DFT results

compound  space group  theory  remark  formation energy [eV/atom]
ordered Sc<sub>0.875</sub>In<sub>0.125</sub>N  Cmmm  DFT (LDA)  doubtful: it includes the strain energy of another functional's geometry  -2.00
AgIr<sub>2</sub>CuAl<sub>4</sub>  P4mm  vdW-DF-C09  doubtful: it includes the strain energy of another functional's geometry  -0.50
Mo2CuGa  Pmmm  optPBE-vdW  -  0.12
Cu2ZnCl4  P-42m  PET-OMAD-S (machine-learned potential)  -  -0.73
Ti<sub>2</sub>Ge<sub>3</sub>C<sub>5</sub>  R3m  DFT (PBEsol)  -  0.18
CuInCl<sub>4</sub>  I-4  DFT (r2SCAN)  -  -1.07
MgCdZnS3  P3m1  rVV10  doubtful: it includes the strain energy of another functional's geometry  -1.05
K<sub>2</sub>NaZnF<sub>6</sub>  I4/m  DFT (LDA)  doubtful: it includes the strain energy of another functional's geometry  -2.58
CdHg<sub>2</sub>Se<sub>2</sub>Te  Cmc2<sub>1</sub>  DFT (PBEsol)  -  -0.27
K2PtS2  Immm  DFT (LDA)  -  -1.08
Mg<sub>2</sub>TiGeO<sub>6</sub>  R3  DFT (PBEsol)  -  -2.65
LaPd<sub>4</sub>Zn  Cmmm  DFT (r2SCAN)  -  -0.76
Ru<sub>5</sub>Ge  P-3m1  optPBE-vdW  -  0.24
ordered Hg<sub>0.8</sub>Zn<sub>0.2</sub>Se<sub>0.4</sub>Te<sub>0.6</sub>  Imm2  DFT (LDA)  -  -0.22
trigonal HfZrTiS6  #156  r2SCAN+D3(BJ)  -  -1.76
ordered Ba<sub>0.25</sub>Ca<sub>0.75</sub>ZnGe  C2/m  PET-OMat-S (machine-learned potential)  -  -0.50
Rb3LuBr4Cl2  P-1  DFT (PBEsol)  -  -2.02
TiTaCr<sub>4</sub>  F-43m  hybrid DFT (HSE06)  -  0.58
RbNaMgSe<sub>2</sub>  I-4m2  TPSS  doubtful: it includes the strain energy of another functional's geometry  -1.21
monoclinic Ta3NbAsBi3  #8  optB88-vdW  doubtful: it includes the strain energy of another functional's geometry  0.32
HgAs<sub>2</sub>  Pna2<sub>1</sub>  PET-OMat-S (machine-learned potential)  -  0.09
WNb<sub>3</sub>C<sub>3</sub>  R3m  DFT (PBEsol)  -  -0.47
SrHfSb  I4/mmm  MACE-MPA-0 (machine-learned potential)  -  -0.59
CuTaSn  P6<sub>3</sub>/mmc  SCAN  doubtful: it includes the strain energy of another functional's geometry  0.15